compound, space group, case, theory, remark, E_form [eV]
NbMo2ReS8, Pmm2, "neutral Nb-on-Mo antisite (site 1 of 2), 24-atom cell, from the pure elements", DFT-r2SCAN, doubtful: it includes the strain energy of another functional's geometry, -1.96
MgZn5S3Te3, P3m1, "neutral Zn-on-Te antisite (site 3 of 3), 36-atom cell, from the pure elements", PET-OMat-S (machine-learned potential), -, 2.88
CaCu4In, F-43m, "neutral In-on-Cu antisite, 24-atom cell, from the pure elements", DFT-HSE06, doubtful: it includes the strain energy of another functional's geometry, 0.12
trigonal Hf2VS4Se2, P-3m1, "neutral point defect Vac_V, 36-atom cell, μ_i = μ_i(pure element)", PET-OMat-S (machine-learned potential), doubtful: it includes the strain energy of another functional's geometry, 3.45
tetragonal CaMg5Y4, P4/mmm, "neutral point defect Y_Mg (site 1 of 3), 40-atom cell, μ_i = μ_i(pure element)", MACE-MPA-0 (machine-learned potential), -, 0.72
monoclinic ScCu9In2, C2/m, "neutral point defect V_Cu (site 3 of 3), 36-atom cell, μ_i = μ_i(pure element)", DFT-r2SCAN, -, 1.01
tetragonal Mg2Rh2Si, P4/mbm, "neutral point defect Mg_Si, 40-atom cell, μ_i = μ_i(pure element)", DFT-HSE06, doubtful: it includes the strain energy of another functional's geometry, 1.17
Sr2LaMn2O7, I4/mmm, "neutral O vacancy (site 2 of 3), 48-atom cell, from the pure elements", DFT-HSE06, doubtful: it includes the strain energy of another functional's geometry, 3.71
HfRu2FeC, P4/mmm, "neutral Fe vacancy, 30-atom cell, from the pure elements", DFT-r2SCAN, "doubtful: the cells may be in different spin or electronic states, so their differences needn't come from the stated change", 0.13
tetragonal SrRhGa6, P4/mmm, "neutral point defect V_Rh, 32-atom cell, μ_i = μ_i(pure element)", PET-MAD-S 1.6 (machine-learned potential), -, 2.33
orthorhombic Sc3PtC, Imma, "neutral point defect Pt_Sc (15-fold site), 30-atom cell, μ_i = μ_i(pure element)", DFT (LDA), doubtful: it includes the strain energy of another functional's geometry, 0.38
trigonal Au2Ag7InSn2, P3m1, "neutral point defect V_In, 48-atom cell, μ_i = μ_i(pure element)", DFT-r2SCAN, doubtful, 0.04
Ba4SrGaAl5, P-6m2, "neutral Ba vacancy (14-fold site), 33-atom cell, from the pure elements", BEEF-vdW, doubtful: it includes the strain energy of another functional's geometry, 1.50
orthorhombic AgCuIn2Sn2S8, Imm2, "neutral point defect Sn_i, 28-atom cell, μ_i = μ_i(pure element)", SCAN+rVV10, doubtful: it includes the strain energy of another functional's geometry, 1.48
tetragonal VZn2Ga, P4/mmm, "neutral point defect Zn_Ga, 32-atom cell, μ_i = μ_i(pure element)", DFT (LDA), doubtful: it includes the strain energy of another functional's geometry, 0.20
monoclinic TaNb7AsP7, P2, "neutral point defect As_Nb (site 3 of 5), 32-atom cell, μ_i = μ_i(pure element)", DFT-HSE06, doubtful: it includes the strain energy of another functional's geometry, 4.78
orthorhombic Sc6Ag5Bi, Immm, "neutral point defect V_Ag (site 1 of 3), 24-atom cell, μ_i = μ_i(pure element)", DFT-HSE06, doubtful: it includes the strain energy of another functional's geometry, 1.30
TiHfCN, Pmm2, "neutral Hf-on-Ti antisite (next to 4 C and 2 N), 32-atom cell, from the pure elements", DFT-HSE06, doubtful: it includes the strain energy of another functional's geometry, -0.23
tetragonal CaLa2SbN, P4/mmm, "neutral point defect V_La, 30-atom cell, μ_i = μ_i(pure element)", DFT-PBEsol, -, 0.87
tetragonal Hg4SSe2Te, I-42m, "neutral point defect V_Se, 32-atom cell, μ_i = μ_i(pure element)", DFT-HSE06, doubtful: it includes the strain energy of another functional's geometry, 1.60
tetragonal TiRuRhZn, P4mm, "neutral point defect Zn_Ru, 32-atom cell, μ_i = μ_i(pure element)", PET-MAD-S 1.6 (machine-learned potential), -, 0.23
SrTiPd6, P4/mmm, "neutral Pd vacancy (next to 8 Pd and 4 Sr), 32-atom cell, from the pure elements", TM, doubtful: it includes the strain energy of another functional's geometry, 0.70
HfTiS2Se2, Pm, "neutral S vacancy (next to 1 Hf and 2 Ti), 24-atom cell, from the pure elements", r2SCAN+D3(BJ), -, 2.88
TaWMo2S8, Pm, "neutral S vacancy (site 5 of 8), 24-atom cell, from the pure elements", HSE06+D3(BJ), doubtful: it includes the strain energy of another functional's geometry, 4.15